DFT results

We ran HSE06 on Cs2ScW3O12 in R-3m and found that its theoretical gap of one spin is 4.12 eV.
When CaYMn2O6 in Pmn2_1 is calculated with HSE06, the theoretical gap of one spin is 4.61 eV.
When Ag2Ni2F7 in Fd-3m is calculated with HSE06, the theoretical gap of one spin is 4.32 eV.
When Cs2KNiBr6 in P-3m1 is calculated with HSE06, the theoretical gap of one spin is 3.34 eV.
We ran HSE06 on In5S8 in F-43m and found that its theoretical gap of one spin is 1.80 eV.
We ran HSE06 on AcAg2F6 in C2/m and found that its theoretical gap of one spin is 4.74 eV.
We ran HSE06 on Bi2CuMnSe5 in Cmc21 and found that its theoretical gap of one spin is 1.46 eV.
We ran HSE06 on AgBe2Cl6 in C2/c and found that its theoretical gap of one spin is 5.89 eV.